Calculated properties

One impact of a neutral 75 eV Ar atom on fluorinated monoclinic HfO2(-111) with 18.3 × 10¹⁴ F atoms/cm² (normal incidence, aim point 0.1 Å from the highest-lying Hf, line–atom distances 0.54 Å (F, 1.8 Å above top) and 0.10 Å (Hf, at top), 0 K slab, depth = distance below the highest host atom, negative when above) was studied in r²SCAN molecular dynamics (remark: one trajectory, not a mean), where its projectile depth at 0.7 fs equals -4.95 angstrom, its projectile depth at 4.1 fs equals -4.30 angstrom, its projectile depth at 7.5 fs equals -3.65 angstrom, its projectile depth at 11.1 fs equals -3.01 angstrom, its projectile depth at 13.5 fs equals -2.63 angstrom and its projectile depth at 15.3 fs equals -2.38 angstrom.